{"formula": "LiHfNO", "sg": "Pmmn", "xc": "MACE-MPA-0 (machine-learned potential)", "lowest Γ-point phonon frequency excluding acoustic modes (imaginary reported as negative) [cm-1]": 90.83}
{"formula": "InGa4AlAs6", "sg": "Pmm2, orthorhombic", "xc": "PET-MAD-S 1.6 (machine-learned potential)", "lowest Γ-point phonon frequency excluding acoustic modes (imaginary reported as negative) [cm-1]": 47.44}
{"formula": "Mn3Fe2Co", "sg": "Cm, monoclinic", "xc": "MEAM (force field)", "lowest Γ-point phonon frequency excluding acoustic modes (imaginary reported as negative) [cm-1]": 88.68}
{"formula": "TiIrCuIn", "sg": "F-43m, cubic", "xc": "DFT-PBEsol", "lowest Γ-point phonon frequency excluding acoustic modes (imaginary reported as negative) [cm-1]": 100.3}